DFT-r2SCAN gives Li2CuP (F-43m) a m_h* (harmonic average over directions) of 0.256 m₀.
DFT-r2SCAN predicts that trigonal Sr₂BaAs₂ (P-3m1) (remark: doubtful) has a m_h* (harmonic average over directions) of 1.320 m₀.
MS-B86bl gives rhombohedral Na₂CsP (R3m) a m_h* (harmonic average over directions) of 0.794 m₀.
MS1 gives triclinic B₂Al₂NAs₂P (P1) a m_h* (harmonic average over directions) of 0.317 m₀ and an excess enthalpy over a mechanical mixture of C2 B₂Al₂NP₃ and C2 B₂Al₂NAs₃ of -9.467 meV per atom.
DFT-r2SCAN predicts that tetragonal Cs₂N₃I (P4/mbm) (remark: doubtful) has a m_h* (harmonic average over directions) of 4.478 m₀.
r²SCAN+D3(BJ) gives orthorhombic ordered In₀.₆Al₀.₄P (Imm2) a m_h* (harmonic average over directions) of 0.287 m₀.
DFT-r2SCAN predicts that SrPtO3 (Cmcm) (remark: doubtful) has a m_h* (harmonic average over directions) of 1.915 m₀.
r²SCAN+rVV10 predicts that tetragonal HfCu₂MgTe₄ (I-42m) (remark: doubtful) has a m_h* (harmonic average over directions) of 0.946 m₀.